CsFe2SiAs(100) surface (space group No. 107), 5.5 Å thin film; PBEsol; density of states within about 0.2 eV of the Fermi level: 0.480 states/eV per atom; spin polarisation near the Fermi level: -11.04 %; largest spin moment on one atom: 2.244 μB
InGaSeTe, V_Ga× in a sheet, 36 atoms/cell; PBEsol; height between the outermost atoms: 5.436 Å; mean outward shift of the defect site's first shell of neighbours: -0.561 Å; largest shift of a host atom: 1.808 Å